First-principles data

PET-OMat-S (machine-learned potential) predicts that an ultrathin sheet of Ga₃AlIn₂Se₄S₂ has a mixing enthalpy ΔH_mix with respect to InGa₂Se₂S and InAl₂Se₂S in the same 2D structure of -5.722 meV per atom. PET-OMat-S (machine-learned potential) gives an ultrathin sheet of GaAlInSe₂S a mixing enthalpy ΔH_mix with respect to InGa₂Se₂S and InAl₂Se₂S in the same 2D structure of -10.67 meV per atom.